CuIn₂Sn₂ in C2/c
functional: DFT (PBE)
N(E) within ~0.2 eV of E_F: 0.400 states/eV per atom

BeZn₂ in Amm2
functional: DFT (PBE)
formation enthalpy: 0.2 eV atom⁻¹

Cd₂VAsO₇ in C2/m, shear strain of +5.4% between the [100] and [010] directions
functional: DFT-LDA
remark: doubtful: the k-points may have missed a band edge, or a crossing of bands
m_h* (harmonic average over directions): 1.993 m0

ZrTiSi₄ in F222, +1% uniaxial deformation along [001]
functional: DFT (r2SCAN)
N(E) within ~0.2 eV of E_F: 0.329 states/eV per atom